| crystal | case | theory | remark | shortest hydrogen–tungsten distance, from the molecule to the surface [angstrom] | shortest silicon–tungsten distance, from the molecule to the surface [angstrom] | z-position of the precursor Si relative to the top heavy atom of the undisturbed layer [angstrom] | sum of the Bader net atomic charges over the adsorbed molecule [e] |
|---|---|---|---|---|---|---|---|
| bare W(110) | (diisopropylamino)silane adsorbed on a full inhibitor layer of butanethiol (bound by BuSH → C4H9* + S* + ½ H2; 2.7 per nm²), 1.48 nm² cell | r2SCAN+rVV10 | the inhibitors move aside, over an unknown barrier | 1.77 | 2.46 | -2.6 | -0.65 |